DFT results

Within PET-MAD, a (210) slab of intermetallic ScPtZn (#62) is found to have a ΔE$_{ads}$ of undissociated CH$_4$ (relaxed and computed with an ML potential) of -0.40 eV. intermetallic RhIrCu$_2$ (#166) was studied in r2SCAN, where its E$_f$ equals 0.0 eV atom⁻¹.